First-principles data

amorphous SiO2 with a methylated surface, used as a model of SiOCH, having 2.8 Si-CH3 and 1.4 OH per square nanometer, reaction O-H* + Mn(EtCp)2 → O-Mn(EtCp)* + EtCpH (Mn(EtCp)2 = bis(ethylcyclopentadienyl)manganese), lateral cell area: 1.45 nm² by r2SCAN+rVV10 (remark: one patch of a glass that a learned potential made; the slab may have a lower form) => r(Mn–O) for the bond formed, product structure 1.86 Å